Calculated properties

crystal  symmetry  system  theory  quadrupole coupling constant C_Q(²⁷Al) [MHz]  N↑ − N↓ in the atom's Voronoi cell [electrons]
corundum (alumina)  -  interstitial iron atom, charge +1, spin 3/2, about Ci symmetry, nucleus: Al with 6 O at 1.84 to 2.03 Å and 1 Fe at 2.19 Å, 2.19 Å from the atom with the most spin, mean of 2 alike  PBEsol on HSE06 geometries  -7.04  -0.016
wurtzite AlN  P63mc  P on N's site, charge +1, spin 1/2, about C3v symmetry, nucleus: Al with 4 N at 1.88 to 1.90 Å, 3.63 Å from the atom with the most spin, mean of 6 alike  DD-PBE0 on HSE06 geometries  -2.04  -0.001